Formula	System	Method	Remark	Net s spin on the atom (in its PAW sphere) [electrons]	Net p spin on the atom (in its PAW sphere) [electrons]	Net d spin on the atom (in its PAW sphere) [electrons]
amorphous In-Ga-Zn-O (In:Ga:Zn = 5:1:3)	Ga atom (neighbours O at 1.79, 1.82 and 1.89 Å; nearest metal Zn at 3.14 Å; 2.32 Å from the defect) with the most spin in its sphere at an O vacancy holding one H (charge 0; as H on metal; the missing O was bonded to 1 Ga and 2 Zn; nearest metals Zn at 1.6 Å, Zn at 2.0 Å, Ga at 2.3 Å, In at 3.1 Å and Ga at 3.4 Å)	LAK on r2SCAN geometries	a learned potential made the glass; it may ionize in a larger cell; this form is never the stable one in HSE06	0.067	0.076	0.012